Computed values

Compound	Functional	Remark	Adsorption free energy in the harmonic approximation at 200 °C and 10 Pa [eV]	Adsorption free energy in the harmonic approximation at 300 °C and 10 Pa [eV]	Adsorption free energy in the harmonic approximation at 400 °C and 10 Pa [eV]
MoF3(ads) on the mixed Mo–Si termination of tetragonal MoSi2(110)	optB88-vdW//rev-vdW-DF2	the same calculation in rev-vdW-DF2 missed its lab check on binding energies	-2.61	-2.33	-2.06
SiH3Br_ads on molybdenum (111)	RPBE//rev-vdW-DF2	the same calculation in rev-vdW-DF2 missed its lab check on binding energies	-0.14	0.11	0.34
SiBr3Cl adsorbed on Si-terminated C49-TiSi2(021) (axes a < c < b)	r2SCAN+rVV10//rev-vdW-DF2	the same calculation in rev-vdW-DF2 missed its lab check on binding energies	0.87	1.12	1.38
C6H6_ads on ruthenium (10-15)	optB88-vdW//rev-vdW-DF2	the same calculation in rev-vdW-DF2 missed its lab check on binding energies	-1.18	-0.93	-0.68